DFT results

the AlHI* → AlH* + I* step on the (101) face of Al/Cu-terminated θ-CuAl2 was studied in rev-vdW-DF2 (remark: this method puts whole depositions too far uphill), where its reaction energy relative to isolated adsorbed species, without coadsorbate interactions equals -0.10 eV. The etch step *Al + *OH + HI(g) → *Al-I + H2O(g) (HI turning OH into H2O) on AlN(0001) with 75% of the top-layer Al atoms terminated by OH and 25% by H2O (periodic slab with a lateral area of 1.00 nm²) was studied in HSE06-D3(BJ)//r2SCAN+rVV10 (remark: not checked against measurements; other bonds change too; the polar slab has an unscreened field; the surface is metastable, as it has a lower form), where its overall reaction energy (isolated reactants to isolated products) equals -0.39 eV. Within rev-vdW-DF2, the step SiI3CH3* → CH3* + SiI3* on the (131) surface of C54-TiSi2 (a < b < c) with Si/Ti termination (remark: not checked against measurements; an adsorbate has partly split) is found to have a reaction energy relative to isolated adsorbed species, without coadsorbate interactions of -0.05 eV. The etch step *SH + *SH → *S + H2S(g) (H2S forming from SH and a neighbouring SH; once the site has reacted with 2 HF) on bare zinc-blende ZnS(110) (1.22 nm² cell) was studied in ωB97M-V//r2SCAN+rVV10 (remark: not checked against measurements; the initial surface has a lower form; the initial surface may have a lower form), where its reaction energy including product desorption equals -0.07 eV and its ΔE_rxn before desorption of the products equals -0.73 eV. Within rev-vdW-DF2 on r2SCAN+rVV10 geometries, the reaction In-O + H2 → In-H + H-O of one molecule with one In-O bond in InGaZnO4 (amorphous) (at a representative 2.26 Å In–O bond, with the attacked In coordinated by 6 O, and the leaving O by 2 Zn and 2 In at 90°, 99° and 132° to that bond) (remark: the same calculation in r2SCAN+rVV10 missed its lab check on reaction energies; a learned potential made the glass; other bonds change too; the search is unsure in glasses with a metal; reducing the cations instead may be far more favourable) is found to have a net reaction energy E_rxn (reference: molecule in vacuum and empty glass matrix, negative values favorable) of 1.28 eV. Within rev-vdW-DF2 on r2SCAN+rVV10 geometries, the reaction As-As + H2 → As-H + H-As of one molecule with one As-As bond in amorphous As2Se3 (lowest found in a search over such bonds) (remark: the same calculation in r2SCAN+rVV10 missed its lab check on reaction energies; a learned potential made the glass) is found to have a net reaction energy E_rxn (reference: molecule in vacuum and empty glass matrix, negative values favorable) of 0.27 eV. Within rev-vdW-DF2, the reaction AlCpI* → AlI* + (Cp)* on Al-terminated Ni2Al3(10-11) (remark: this method puts whole depositions too far uphill) is found to have a reaction energy relative to isolated adsorbed species, without coadsorbate interactions of -0.55 eV. Within RPBE//rev-vdW-DF2, the reaction CNH2* → NH2* + C* on Si-terminated Mo5Si3(110) (remark: not checked against measurements) is found to have a reaction energy relative to isolated adsorbed species, without coadsorbate interactions of 0.21 eV. Within PBE0-D3(BJ) on r2SCAN+rVV10 geometries, the reaction Si-O + HF → Si-F + H-O of one molecule with one Si-O bond in Na2Si2O5 (amorphous) (representative scissile bond of 1.61 Å, attacked Si center 4-fold coordinated by O, departing O 2-fold by Si with a bond angle of 162°) (remark: the same calculation in r2SCAN+rVV10 missed its lab check on reaction energies; a learned potential made the glass; other bonds change too; the search is unsure in glasses with a metal) is found to have a net reaction energy E_rxn (reference: molecule in vacuum and empty glass matrix, negative values favorable) of -0.03 eV. Within HSE06-D3(BJ)//r2SCAN+rVV10, the etch step (*Ge)GeHCl2 + H(g) → *Ge• + GeH2Cl2(g) (H• breaking the last Ge-Ge back bond) on Ge(111) whose top-layer Ge atoms each carry one H (lateral cell area of 1.25 nm²) (remark: not checked against measurements; its electronic state is in doubt) is found to have an overall reaction energy, separated reactants to separated products of -0.32 eV. Within rev-vdW-DF2//r2SCAN+rVV10, the etch step *TaF + *F → TaF2(g) (the Ta is an adatom, and takes F from the terrace) on Ta(110) with 3.3×10¹⁴ F/cm² on its terrace (lateral cell area of 1.23 nm²) (remark: not checked against measurements; its electronic state is in doubt) is found to have a ΔE_rxn before desorption of the products of 0.06 eV and a reaction energy to the adsorbed product in its lowest form found of -0.57 eV. Within r2SCAN+rVV10//rev-vdW-DF2, the elementary step *PH → *H + *P on the Al/Ru-terminated (110) surface of RuAl (remark: not checked against measurements; the slab's lower magnetic state isn't used) is found to have a reaction energy relative to isolated adsorbed species, without coadsorbate interactions of -1.10 eV. The reaction Si-O + HBr → Si-Br + H-O of one molecule with one Si-O bond in SiO2 glass of ordinary density modelled by the bond-switching method (one scissile bond of 1.62 Å selected for a low-lying transition state, with 4 O around the target Si and 2 Si around the leaving O, whose other bond is at 122° to it) was studied in r2SCAN+rVV10 (remark: this method missed its lab check on reaction energies; the glass is a bond-switching model; the attacked bond doesn't fully break), where its net reaction energy E_rxn (reference: molecule in vacuum and empty glass matrix, negative values favorable) equals 0.35 eV. CH3N(CH)CHC(CH2)O* → CH3NCHC(CH2)O* + CH* on the Ni/Si-terminated NiSi(010) surface (b < a < c) was studied in optB88-vdW//rev-vdW-DF2 (remark: not checked against measurements), where its reaction energy relative to isolated adsorbed species, without coadsorbate interactions equals -0.69 eV. The etch step (*N)3SiF + HF(g) + HF(g) → (*N)2SiF2 + *NH + HF(g) (HF breaking the Si-N back bond, with a second HF as the proton's relay) on amorphous Si3N4 surface terminated with 4.3 NH2 and 4.3 NH per nm² (fourfold-coordinated Si, initially 1.60 Å from F and 1.73/1.76/1.78 Å from its N neighbors, 1.78 Å bond dissociates, 1.16 nm² simulation cell) was studied in RPBE//r2SCAN+rVV10 (remark: not checked against measurements; its edge-sharing tetrahedra may be unusually reactive; one patch of a glass that a learned potential made; one site of one small amorphous model; the surface is metastable, as it has a lower form), where its overall reaction energy (isolated reactants to isolated products) equals -1.57 eV, its final-state energy relative to the separated reactants (products still adsorbed) equals -1.72 eV and its energy required to desorb the volatile reaction product equals 0.15 eV. conversion of the ring species cyclo[CH2CH2CH2CHCH]* to cyclo[CH2CH2CHCHCH]* with release of H* onto Ir(100) was studied in RPBE//rev-vdW-DF2 (remark: not checked against measurements), where its reaction energy relative to isolated adsorbed species, without coadsorbate interactions equals -0.26 eV. NH3* → NH2* + H* on Rh(100) was studied in RPBE//rev-vdW-DF2 (remark: not checked against measurements), where its reaction energy relative to isolated adsorbed species, without coadsorbate interactions equals 0.01 eV. the reaction Mo((CH3)3CN)2(N(CH3)2)2* + H* → Mo((CH3)3CN)2(N(CH3)2)* + HN(CH3)2* on Si-terminated Mo3Si(110) was studied in rev-vdW-DF2 (remark: this method puts whole depositions too far uphill), where its reaction energy relative to isolated adsorbed species, without coadsorbate interactions equals -0.86 eV. Within r2SCAN+rVV10//rev-vdW-DF2, the decomposition of SiH2I2* to SiHI2* + H* over silicon-terminated CoSi2(111) with preadsorbed cobalt (5.4 atoms/nm²) (simulation cell of 1.12 nm² in the surface plane) (remark: not checked against measurements; may include the slab's own magnetism; an adsorbed state may be short-lived; it may split as it lands) is found to have a reaction energy relative to isolated adsorbed species, without coadsorbate interactions of -0.70 eV. the reaction Me-amd* → CH3NC(CH3)NCH2* + H* on Sc/Si-terminated ScSi(010) (axes c < a < b) (Me-amd: N,N'-dimethylacetamidinate) was studied in r2SCAN+rVV10//rev-vdW-DF2 (remark: not checked against measurements), where its reaction energy relative to isolated adsorbed species, without coadsorbate interactions equals 0.49 eV. Within r2SCAN on r2SCAN+rVV10 geometries, the reaction Si-O + HCl → Si-Cl + H-O of one molecule with one Si-O bond in HfSiO4 (amorphous) (for one 1.6 Å Si–O bond selected for low product energy, attacked Si coordinated by 4 O, leaving O by 2 Si, Si–O–Si angle 130°) (remark: the same calculation in r2SCAN+rVV10 missed its lab check on reaction energies; a learned potential made the glass; the search is unsure in glasses with a metal; the molecule splits at another bond first; the attacked bond doesn't fully break) is found to have a net reaction energy E_rxn (reference: molecule in vacuum and empty glass matrix, negative values favorable) of -0.30 eV. Within RPBE//r2SCAN+rVV10, the reaction Sb (adatom) + Si (top layer) → Sb (top layer) + Si (adatom) (an adatom's exchange into the top layer) on clean Si(001)-2×1, strained by −1.5% in its plane (2.29 nm² cell) (remark: not checked against measurements) is found to have an energy of the products relative to the reactants of -0.25 eV. the reaction ZrCp2Cl2* + AlCl3* → ZrCp2Cl* + AlCl4* on Al-terminated D023-ZrAl3(110) was studied in optB88-vdW//rev-vdW-DF2 (remark: this method puts whole depositions too far uphill), where its reaction energy relative to isolated adsorbed species, without coadsorbate interactions equals -0.07 eV. the reaction CHNH* → CH* + NH* on Al-terminated NiAl(100) was studied in optB88-vdW//rev-vdW-DF2 (remark: not checked against measurements), where its reaction energy relative to isolated adsorbed species, without coadsorbate interactions equals -0.24 eV. Within RPBE//r2SCAN+rVV10, the etch step Cl(g) → Cl (on its neighbour Si), with none of the surface's bonds parted (the first reaction of Cl• near the Si-Si back bond of (*Si)2SiF2; once the site has reacted with 1 F2) on Si(100)-(2×1), with one F on each dimer atom (1.18 nm² cell) (remark: not checked against measurements; the path was followed in a higher electronic state; without the halogen atom's spin-orbit coupling) is found to have a reaction energy from the separated reactants to the product of -0.92 eV. Within RPBE//rev-vdW-DF2, the reaction (Cp)* → cyclo[CCHCHCHCH]* + H* on Si-terminated HfSi(210) (axes b < c < a) (remark: not checked against measurements) is found to have a reaction energy relative to isolated adsorbed species, without coadsorbate interactions of 0.35 eV. The reaction Si-O + H2S → Si-SH + H-O of one molecule with one Si-O bond in p-OSG (SiCOH) with 2 CH3 per 3 Si (cell composition Si27C18O45H54) (attack at the Si of one SiO3C1 unit, 1.63 Å bond taken as typical, leaving O shared by 2 Si with a bridging angle of 143°) was studied in rev-vdW-DF2 on r2SCAN+rVV10 geometries (remark: the same calculation in r2SCAN+rVV10 missed its lab check on reaction energies; the glass is a bond-switching model), where its net reaction energy E_rxn (reference: molecule in vacuum and empty glass matrix, negative values favorable) equals 0.71 eV. Within rev-vdW-DF2//r2SCAN+rVV10, the ligand transfer F* + SnCl4 → Cl* + SnFCl3, which hands Cl to a top In atom (originally bonded to 3 O and 3 F) on bixbyite-structure In2O3(111) fluorinated to 3.4 F per nm² (lateral cell area of 1.78 nm²) (remark: not checked against measurements) is found to have an overall reaction energy, separated reactants to separated products of -0.03 eV, an E(adsorbed products) − E(separated reactants) of -1.05 eV and a desorption energy of the gaseous reaction product of 1.02 eV. Within optB88-vdW//rev-vdW-DF2, H2(ad) → 2 H(ad) on the MeCp-precovered Ru(0001) surface, 2.5 MeCp per nm² (simulation cell of 1.59 nm² in the surface plane) (remark: not checked against measurements; an adsorbed state may be short-lived) is found to have a reaction energy relative to isolated adsorbed species, without coadsorbate interactions of -0.80 eV. Within r2SCAN+rVV10//rev-vdW-DF2, Si2H6* dissociation into SiH3SiH2* and H* on the Si-terminated (112) surface of tetragonal MoSi2 with 5.6 preadsorbed I atoms per nm² (simulation cell of 1.24 nm² in the surface plane) (remark: not checked against measurements; the surface itself rearranges; the layer rearranges into a higher form than its reference, and a lower one may exist; the search may have missed a lower arrangement of the layer) is found to have a reaction energy relative to isolated adsorbed species, without coadsorbate interactions of -0.31 eV. the reaction W((CH3)3CN)2(N(CH3)2)2* → W((CH3)3CN)(N(CH3)2)2* + (CH3)3CN* on W(110) was studied in rev-vdW-DF2 (remark: this method puts whole depositions too far uphill), where its reaction energy relative to isolated adsorbed species, without coadsorbate interactions equals -1.70 eV. Within optB88-vdW//rev-vdW-DF2, the reaction Zr(CH3O)(MeCp)2(CH3)* → Zr(MeCp)2(CH3)* + CH3O* on Si-terminated ZrSi2(021) (axes c < a < b) (remark: this method puts whole depositions too far uphill) is found to have a reaction energy relative to isolated adsorbed species, without coadsorbate interactions of -0.47 eV.